Pt<sub>6</sub>ZnSb (space group P4/mmm, #123) by DFT (PBEsol) => volume 15.4 Å^3/atom
Ir<sub>2</sub>PtAl<sub>3</sub> (space group P4/mmm, #123) by r2SCAN meta-GGA => volume 13.8 Å^3/atom